Ti2MnIr2NiAl2 in P-4m2, neutral V_Ir center (site 1 of 2), 32-site supercell / vdW-DF3-opt2 / density of states N(E) averaged over approximately E_F ± 0.4 eV: 0.640 states/eV per atom